Computed values

Rb3K4AgF8 (space group C2/m) by DFT-r2SCAN -> principal component of the electric field gradient at the silver site 4.67 ×10²¹ V/m², asymmetry parameter of the electric field gradient at Ag 0.36
Ca3C3Se (space group P3m1) by DFT-r2SCAN -> principal component of the electric field gradient at the selenium site 4.02 ×10²¹ V/m², asymmetry parameter of the electric field gradient at Se 0.00